DFT results

PBEsol predicts that the (110) surface of Lu2Ge2O7 in C2/m (16.1 Å film) has a theoretical minimum direct band gap of 3.440 eV.

HSE06 predicts that NbRbCl6 in R-3m has a theoretical VBM–CBM gap of 3.26 eV.

HSE06 predicts that a sheet of HfTeSe4 has a theoretical widest band gap in the vicinity of the Fermi level of 1.532 eV and a theoretical E_gap (HOMO-LUMO) of 1.532 eV.

SCAN+rVV10 predicts that Ir substituting for Pd in L12 PdCu3 in Pm-3m (1 in 8) has a density of states within about 0.4 eV of the Fermi energy of 0.458 states/eV per atom.

MS-PBEl predicts that the (100) surface of Ba2CaB2S6 in C2/m (5.0 Å film) has a conduction band minimum below the vacuum level of 1.30 eV.

r2SCAN+D3(BJ)-ATM gives a N substitutional on O in OsRb2O2F4 in C2/m (substitution level 1/8) a total spin moment per cell of 1 μ_B and a maximum local spin moment of 0.531 μ_B.

r2SCAN gives a Pb substitutional on Lu in LuLiC2O6 in R-3 (substitution level 1/4) a lattice constant a of 4.823 Å, an average nearest-neighbor distance at the 6-coordinate dopant site of 2.384 Å and a lattice volume change on a per-atom basis of 1.588 %.

r2SCAN predicts that the (11-20) facet of GaBN2 in P3m1 (7.2 Å slab) has an E_vac − E_VBM of 5.40 eV.